- SbTe2 [P3m1]: r2SCAN+D4 calculated smallest valence-to-conduction band separation at the same k-point 0.29 eV
- Sr2La2Mg2TaSbO12 [P1]: DFT-HSE06 calculated bandgap 6.08 eV
- Ta3CdP2S2 [P63/mmc]: DFT-r2SCAN theoretical density 8.88 g/cm³, energy of cohesion 5.68 eV/atom, electronic DOS g(EF) 0.243 per eV per atom
- Co2VAl(110) surface [Fm-3m]: DFT-r2SCAN surface energy σ 2.68 J/m^2
- KErS2 [R-3m]: DFT-r2SCAN ΔEf -2.19 eV/atom
- HgBe31Te32 [P-43m]: DFT-r2SCAN net spin moment 0.00 μB per atom
- ordered ZnTe0.125Se0.875 [F-43m]: DFT-r2SCAN ionisation energy of a hydrogen-like donor 19.1 meV, hydrogenic donor radius 38.6 Å, static relative permittivity εr screening a point charge 9.7
- Pb15CrS32 [I4]: DFT-HSE06 calculated bandgap 0.82 eV